tantalum ditelluride (C2/m)
functional: r2SCAN+D4
shear modulus: 27 GPa
Young's modulus: 67 GPa

Si5As6O25 (R3)
functional: DFT (r2SCAN)
magnetic moment: 0.0 μB per atom

ordered In0.2Ga0.8As (P2_1)
functional: hybrid DFT (HSE06)
calculated least direct gap: 1.20 eV
measured: In0.2Ga0.8As (alloy, F-43m): band gap = 1.13 eV (film, 300 K, direct, epitaxial single crystal on (100) GaAs, n = 1e17 to 1e18 cm-3, electroreflectance)

Mo3Si5B (Cmcm)
functional: DFT (r2SCAN)
magnetic moment: 0.0 μB per atom

Pt7Ni3Co5 (Cmmm)
functional: DFT (r2SCAN)
formation energy: -0.1 eV per atom

Hg3SeS2 (Cc), sulfur vacancy defect
functional: a hydrogen-like model (on r2SCAN+rVV10's band mass)
remark: a hydrogen-like estimate
distance of the anion vacancy's deepest level from a band edge, by HSE06: 0.01 eV
defect's donor level by HSE06, below the conduction-band bottom: 0.00 eV

(10-1) N2H10ThW6S16Cl12 surface (P-1), against: water
functional: band alignment (HSE06, as a correction to r2SCAN+rVV10)
limiting margin for splitting neutral water by HSE06 at the most stable face: 0.61 eV

MgB2C2 (P2221)
functional: DFT (PBEsol)
density: 2.46 g/cm³
energy above competing phases: 20 meV/atom

Pt16O31 (Pm), without spin polarization
functional: r2SCAN+rVV10
formation energy: -0.6 eV per atom

In2SiF6 (Fm-3m)
functional: hybrid DFT (HSE06)
calculated least direct gap: 4.58 eV
calculated band gap with spin-orbit coupling: 4.56 eV

Sc3Ag2Zn2 (Immm)
functional: DFT (r2SCAN)
formation energy: -0.3 eV per atom

(100) FeTiSb surface (P4_2/mmc)
functional: DFT (r2SCAN)
surface energy: 1.3 J/m²

SnZnK2O3 (P2_13)
functional: DFT (r2SCAN)
volume: 21 Å³ per atom

MgHfIr2 (Fm-3m)
functional: DFT (r2SCAN)
formation energy: -0.9 eV per atom

Ag2Y6As3Te6 (P-31m)
functional: a learned potential, on a structure that the potential relaxed and DFT didn't
volume by a learned potential, on a structure that it relaxed and DFT didn't: 27.96 Å³ per atom
formation energy by a learned potential, on a structure that it relaxed and DFT didn't: -1.310 eV per atom
energy above rivals by a learned potential, on a structure that it relaxed and DFT didn't: 110 meV per atom

alpha-Pt12Si5
functional: DFT (r2SCAN)
shear modulus: 46 GPa
Young's modulus: 129 GPa

(111) Pt2Tl2O7 pyrochlore surface
functional: DFT (r2SCAN)
remark: may be polar
surface energy: 1.6 J/m²

Sr3Ga3Ge2TaO14 (P321)
functional: DFT (r2SCAN)
density: 5.42 g/cm³
energy above competing phases: -19 meV/atom
cohesive energy: 5.58 eV/atom

Ca6Fe5Ge5O24 (I41/a)
functional: r2SCAN+U
remark: the magnetic order is undecided
largest atomic moment: 4.06 μB
magnetisation: 0.22 T

Al3LiNa3K3Ge2O12 (P1)
functional: DFT (r2SCAN)
bulk modulus: 63 GPa

SrTi3O7 (Cm)
functional: DFT (r2SCAN)
density: 4.26 g/cm³
energy above competing phases: 36 meV/atom
cohesive energy: 6.60 eV/atom

Zn3Ge5Re4O6N10 (R3m)
functional: DFT (r2SCAN)
shear modulus: 113 GPa
Young's modulus: 294 GPa

MnNiO3 (R3c)
functional: hybrid DFT (HSE06)
volume: 9 Å³ per atom

AIS (P-4m2)
functional: r2SCAN+rVV10
density: 4.92 g/cm³
cohesive energy: 3.54 eV/atom
measured: AgInS2 (chalcopyrite, I-42d): density = 4.97 g/cm³